Calculated properties

| Formula | Space group | System | Theory | Remark | Result |
|---|---|---|---|---|---|
| cubic BaZrO3 | Pm-3m | Cl on O's site | HSE | further charges may be stable | ε(1+/0) − E$_{v}$ 4.69 eV; E$_{c}$ − ε(1+/0) 0.00 eV |
| AgHg2BS4 | Pmn21 | Hg on Ag's site | r2SCAN with HSE06 band edges | - | ε(1+/1−) − E$_{v}$ 1.50 eV; E$_{c}$ − ε(1+/1−) 0.14 eV |